BaSrZr2O6 (space group Pmm2, No. 25) by rigid-ion Morse (force field) (remark: doubtful) → lowest optical phonon at the zone centre (negative if imaginary) 75.79 cm⁻¹
Sn4S7Se (space group Pm, No. 6), uniaxial strain ε = -1.5% along [100] by PBE+D3(BJ) → volume 22.8 Å³ per atom
Ti3V2N5 (space group R-3m, No. 166) by PBEsol (remark: doubtful) → density of states within about 0.2 eV of the Fermi level 0.495 states/eV per atom
CaLaNi2S6 (space group Fm-3m, No. 225) by PBEsol → volume 17.9 Å³ per atom
K2BaMgP2O8 (space group P-3m1, No. 164) by HSE06@PBE → calculated band gap 7.32 eV
YIn2GaO6 (space group R3, No. 146) by PBE → hole mass (harmonic mean over directions) 1.933 m_e, shear modulus (Hill average) 57.87 GPa, Young's modulus (Hill average) 153.5 GPa, elastic constant C11 259.1 GPa, elastic constant C12 137.8 GPa
1T-HfS2 (space group P-3m1, No. 164), +2% strain along the [11-20] axis, no transverse cell relaxation by PET-OMat-S+D3(BJ) (machine-learned potential) → energy relative to the unstrained cell 3.716 meV/atom, uniaxial stress, positive in tension 2.725 GPa
SnZnO2 (space group P4mm, No. 99) by HSE06@PBE → calculated smallest direct gap 2.428 eV